Formula & Space group & System & Functional & Computed direct band gap [eV] & observed \\
\hline
vacancy-ordered double perovskite cesium tellurium iodide & - & +2.4% biaxial strain in the (001) plane & HSE06@PBE & 2.215 & - \\
α-gallium fluoride & - & - & DFT-PBEsol & 4.998 & band gap = 9.8 eV \\
AlBPSb & No. 156 & +1.6% uniaxial strain along [0001] & PBE0 & 2.810 & - \\
CaF2 & Fm-3m & - & PBE+D3 & 7.424 & smallest direct gap = 11.7 eV (fluorite, single crystal, Γ15-Γ1 interband transition, above exciton peak, reflection spectra) \\
Al$_{2}$PAs & No. 156 & +2.4% biaxial strain in the (11-20) plane, other dimensions held & DFT-PBE & 1.646 & - \\
Na3VSe4 & I-43m & - & GW (G0W0 from PBE) & 1.842 & - \\
InAl2N3 & P3m1 & - & r2SCAN+SOC & 1.610 & - \\
cassiterite (tin dioxide) & - & at 4 GPa & GW (G0W0 from PBE) & 2.497 & SnO2 (tetragonal, P42/mnm) at ambient pressure: band gap = 3.6 eV \\
T2-MgAl$_{2}$C$_{2}$ & - & +2% uniaxial strain along [11-20], other dimensions held & HSE03 & 3.559 & - \\
zinc-blende InP & F-43m & -1.2% uniaxial strain along [111] & HSE03 & 1.249 & unstrained InP (cubic (-43m), F-43m): band gap = 1.35 eV \\
InAl2Sb3 & I-4m2 & - & DFT-PBE & 0.609 & - \\
argutite (germanium dioxide) & - & -1.5% biaxial strain in the (001) plane & HSE03 & 3.494 & unstrained GeO2 (rutile, P42/mnm): band gap = 4.6 eV \\